First-principles data

LAK on r2SCAN geometries run on amorphous In-Ga-Zn oxide (In:Ga:Zn = 2:3:1), O atom (bonded to 1 In and 2 Zn; 3.14 Å from the defect) at an O vacancy (charge +2; the missing O was bonded to 2 In and 1 Ga; nearest metals In at 2.1 Å, In at 2.4 Å, Ga at 2.8 Å, Ga at 3.1 Å and Zn at 3.3 Å) (remark: such values missed their lab check; a learned potential made the glass; includes a lasting rearrangement of the glass; the sign means little, as η is near 1) finished: ¹⁷O quadrupole coupling constant (C_Q) = -4.86 MHz
r2SCAN run on amorphous phase of In-Ga-Zn-O with 1:4:1 cation stoichiometry, O atom (bonded to 3 Ga; 3.92 Å from the defect) at interstitial H (charge +1; as a hydroxyl; nearest metals Ga at 2.4 Å, Zn at 2.5 Å, Ga at 3.1 Å, Ga at 3.2 Å and Ga at 3.3 Å) (remark: such values missed their lab check; a learned potential made the glass; includes a lasting rearrangement of the glass) finished: ¹⁷O quadrupole coupling constant (C_Q) = 6.23 MHz, quadrupolar asymmetry parameter η_Q = 0.17